Computed values

Within LDA, AlAsBN [R3m, #160] is found to have a K0 of 159 GPa.